DFT results

According to r2SCAN+D3(BJ)-ATM, tetragonal TiCdK2O4 in No. 82 has an ε(0) of 11.2.

According to DFT (PBEsol), trigonal Nb2LiNaO4 in No. 164 (1/1 superlattice) has an ε(0) of 12.6.

According to r2SCAN+D4, CsGaSe2 in C2/c has an ε(0) of 7.8.

At the r2SCAN+D3(BJ)-ATM level, tetragonal AlKSiO4 in No. 82 shows an ε(0) of 5.4.